Calculated properties

We ran r2SCAN+rVV10 on the reaction O-H* + AlMe2(OiPr) → O-AlMe(OiPr)* + CH4 (first ligand exchange) on amorphous HfO2 with 6.7 OH groups per square nanometer (1.19 nm² cell) (remark: one patch of a glass that a learned potential made) and found that its length of the new Al-O bond in the product is 1.84 Å.
We ran r2SCAN+rVV10 on the reaction O-H* + AlMe3 → O-AlMe2* + CH4 (AlMe3 = trimethylaluminium) on SiOCH model surface of methylated a-SiO2 (2.8 Si-CH3/nm², 1.4 OH/nm²) (1.45 nm² cell) (remark: one patch of a glass that a learned potential made; the slab may have a lower form) and found that its length of the new Al-O bond in the product is 1.71 Å.
When the reaction O-H* + AlMe2(OiPr) → O-AlMe2* + iPrOH (AlMe2(OiPr) = isopropoxodimethylaluminium) on amorphous Al2O3 with 7.2 OH per nm² (1.11 nm² cell) is calculated with r2SCAN+rVV10 (remark: includes a surface proton's move; one patch of a glass that a learned potential made; the slab has a lower form), the length of the new Al-O bond in the product is 1.81 Å.